Simulation summary

## rhombohedral InAlO3 (space group R3c, rhombohedral)
r²SCAN results
remark: doubtful: it includes the strain energy of another functional's geometry
formation energy from the elements: -2.50 eV/atom